With HSE06 with r2SCAN's spin-orbit shift, we obtain for InSe/MoxW1−xS2 (x = 0.5) bilayer a calculated lower sheet's gap of 2.05 eV and a calculated upper sheet's gap of 2.39 eV. With r2SCAN+rVV10 with HSE06 band edges, we obtain for PbSe(100)/NaF(100) a valence offset (film less substrate) of 4.36 eV and a conduction offset (film less substrate) of -4.17 eV. With DFT-PBEsol, we obtain for Ga4 Sc3 (Immm, #71) a formation energy of -0.62 eV/atom. Calculations on an YAg(100) contact to FeP2(010), coincidence cell 4 with r2SCAN+rVV10 with HSE06 band edges (remark: this method failed a lab check: a barrier's change between two metals on one substrate) yield an electron barrier of 0.361 eV and a hole barrier of 1.25 eV. Calculations on Cr(110) on Sc2Si2O7(110) (thortveitite structure) with r2SCAN+rVV10 with HSE06 band edges yield an electron barrier of 1.45 eV. Calculations on Ta(100) deposited on PbSe(100) with r2SCAN+rVV10 (remark: this method failed a lab check: work of separation) yield a work of separation of 2.50 J/m². With DFT-r2SCAN, we obtain for the Os–AlP(001) interface an interface energy of 1.87 J/m². Calculations on I4/mcm W5Si3(100) on I4/mcm Mo5Si3(100), fit 3 with r2SCAN+rVV10 yield a work of separation of 5.72 J/m², a shortest distance across of 2.51 Å and a contact potential of 0.262 eV. With r2SCAN+rVV10 with HSE06 band edges, we obtain for P-4m2 InGaP2(112) [zincblende (110)] on F-43m InSb(110) a valence offset (film less substrate) of -0.692 eV and a conduction offset (film less substrate) of 1.00 eV. Calculations on LaSb5O12(10-11)/hexagonal MoTe2(0001) with r2SCAN+rVV10 with HSE06 band edges yield a valence offset (film less substrate) of -0.972 eV and a conduction offset (film less substrate) of 2.52 eV. With r2SCAN+rVV10 with HSE06 band edges, we obtain for a Ni2Si(100) contact to Sb2S3(101) (remark: this method failed a lab check: a barrier's change between two metals on one substrate) an electron barrier of 0.775 eV and a hole barrier of 1.01 eV. Calculations on TaNi3(010) deposited on ZrCoBi(110) with r2SCAN+rVV10 (remark: this method failed a lab check: work of separation) yield a work of separation of 3.60 J/m². Calculations on Pd(110) deposited on trigonal Si3N4(10-10) with r2SCAN+rVV10 (remark: this method failed a lab check: work of separation) yield a work of separation of 2.62 J/m². Calculations on R-3m RbErS2(10-14) on F-43m GaAs(110), fit 3 with r2SCAN+rVV10 yield a work of separation of 0.572 J/m², a shortest distance across of 2.39 Å and an interface dipole of -1.64 eV. With r2SCAN+rVV10, we obtain for P63/mmc Mg(0001) on P63/mcm Y5Si3(0001) a work of separation of 1.52 J/m², a shortest distance across of 2.96 Å and a contact potential of 1.45 eV. Calculations on the InxGa1−xAs (x = 0.0625)/AlxGa1−xAs (x = 0.0625) heterojunction on In0.0625Ga0.9375As(001) with HSE06+SOC yield an electron barrier from the first layer into the second of 0.116 eV, a hole barrier from the first layer into the second of 0.0304 eV, a calculated first layer's gap of 1.17 eV and a calculated second layer's gap of 1.32 eV. With r2SCAN+rVV10, we obtain for R-3m Sb2Te3(0001) on F-43m BN(110) a work of separation of 0.357 J/m², a shortest distance across of 3.36 Å and an interface dipole of -0.162 eV. Calculations on Pt(111) deposited on SiC(110) [F-43m], coincidence cell 2 with r2SCAN+rVV10 (remark: this method failed a lab check: work of separation) yield a work of separation of 4.01 J/m². Calculations on La1 Rb1 S2 (R-3m, #166) with DD-r2SCANH with spin-orbit coupling yield an excess of the least direct gap over the band gap by DD-r2SCANH of 0.26 eV. Calculations on Cs2Se3(010)/NaCl(100) with r2SCAN+rVV10 with HSE06 band edges yield a valence offset (film less substrate) of 3.17 eV and a conduction offset (film less substrate) of -1.88 eV. Calculations on LaOF(100)/AgAlSe2(101) with r2SCAN+rVV10 with HSE06 band edges yield a valence offset (film less substrate) of -1.19 eV and a conduction offset (film less substrate) of 2.89 eV. With r2SCAN+rVV10, we obtain for CdP2(100) deposited on Bi2O2Se(112) a work of separation of 0.804 J/m², a shortest distance across of 2.37 Å and an interface dipole of 0.318 eV. Calculations on P6/mmm YSi2(10-10) on Pnnm Bi2O2S(110), fit 3 with r2SCAN+rVV10 yield a shortest distance across of 1.72 Å and an interface dipole of 1.31 eV. With r2SCAN+rVV10, we obtain for LaTe(100) deposited on hexagonal CdS(10-10) (remark: this method failed a lab check: work of separation) a work of separation of 0.896 J/m². Calculations on SnS2/ZrNBr bilayer with HSE06 with r2SCAN's spin-orbit shift yield a calculated lower sheet's gap of 2.58 eV and a calculated upper sheet's gap of 2.46 eV. Calculations on the In(101)/MoN(0001) (δ-MoN structure) interface with r2SCAN+rVV10 yield a work of separation of 1.88 J/m², a work of adhesion (at most twice the metal's surface energy) of 1.03 J/m², a contact angle of 0 degrees and a spacing of 1.71 Å. With r2SCAN+rVV10, we obtain for the Mo(110)/TaN(10−11) (ε-TaN structure) interface a work of separation of 4.10 J/m², a work of adhesion (at most twice the metal's surface energy) of 4.10 J/m², a contact angle of 77.6 degrees and a spacing of 1.49 Å. With r2SCAN with HSE06 band edges, we obtain for Hf3Ni/a-SiO2 (remark: a learned potential made the glass; doubtful) a hole barrier of 5.57 eV. Calculations on two-layer Ca(OH)2 with r2SCAN+rVV10 yield a work of separation of 0.450 J/m², a shear stiffness of 30.6 GPa/nm and a gap between the layers' outermost nuclei of 0.557 Å. Calculations on AgY/a-ZrO2 with r2SCAN with HSE06 band edges (remark: a learned potential made the glass; doubtful) yield a hole barrier of 4.29 eV. With r2SCAN+rVV10, we obtain for two-layer Mn2Ga2S5 (remark: this method failed a lab check: work of separation) a work of separation of 0.267 J/m². With r2SCAN+rVV10, we obtain for ThTe(111) deposited on hexagonal MoS2(0001) a shortest distance across of 2.84 Å and an interface dipole of -1.93 eV.